Computed values

Sn₄Si₃C [P3m1, No. 156], under biaxial strain of +2.25% in the (0001) plane by PBEsol → electronic density of states near the Fermi level (within about 0.2 eV) 0.145 states/eV per atom, strain energy 10.87 meV atom⁻¹, mean in-plane stress (negative in compression) 3.091 GPa
Li₂SiTeO₆ [R3, No. 146] by r2SCAN → static dielectric constant ε_0 9.5
NaRa₂O₆Br [Fm3̄m, No. 225] by HSE06 → theoretical E_g 2.86 eV
matlockite-type BaFCl [P4/nmm, No. 129], under +3.6% shear between [001] and [110] by HSE06 (remark: without LO-TO splitting) → highest phonon wavenumber at q = 0 (without LO–TO splitting) 279 cm-1
NaAg₃SnSe₄ [P4̄3m, No. 215] by PET-OMAD-S (machine-learned potential) (remark: without LO-TO splitting) → highest phonon wavenumber at q = 0 (without LO–TO splitting) 228 cm-1
RuAu [Fddd] by PBEsol → atomic volume 15.0 A^3/atom
ordered Sn₀.₅Ge₀.₅S₀.₇₅Se₀.₂₅ [Cm, No. 8] by r2SCAN (remark: doubtful: it relaxed to a cell whose proportions differ from the given one's by over 8%) → atomic volume 24.3 A^3/atom
RhCu [P4/nmm, No. 129] by r2SCAN+SOC (remark: doubtful: it includes the strain energy of another functional's geometry) → formation enthalpy 0.04 eV per atom
CsK₃H₃Br [Pmmm, No. 47] by r2SCAN → density 2.348 g cm⁻³, average distance from each atom to its closest neighbor 2.997 Å, unit-cell edge length a 4.290 Å, lattice parameter b 6.312 Å, c 8.701 Å, average distance between Cs and its 6 nearest neighbours 3.142 Å
Rb2SrCd2S4 [C2/m] by r2SCAN → unit-cell edge length a 16.24 Å, lattice parameter b 4.267 Å, c 7.996 Å, density 3.895 g cm⁻³, average distance from each atom to its closest neighbor 2.777 Å, lattice angle β of the conventional cell 109.7 degrees
ZrInGa₂ [I4̄m2, No. 119], at the lattice parameters of ZrInAl₂ by HSE06 → theoretical E_g 0.00 eV
titanium nitride by r2SCAN-L → electronic density of states near the Fermi level (within about 0.2 eV) 0.435 states/eV per atom, avg. Fermi velocity v_F 6.803 10⁵ m/s